Calculated properties

With r2SCAN+rVV10, we obtain for Ca4MgTe5 in R-3m, No. 166 a phonon contribution to the Helmholtz free energy (T = 50 K) of 23 meV per atom, a phonon contribution to the Helmholtz free energy (T = 100 K) of 17 meV per atom, a phonon contribution to the Helmholtz free energy (T = 200 K) of -7 meV per atom, a phonon contribution to the Helmholtz free energy (T = 298 K) of -44 meV per atom, a phonon contribution to the Helmholtz free energy (T = 600 K) of -198 meV per atom and a phonon contribution to the Helmholtz free energy (T = 1000 K) of -463 meV per atom.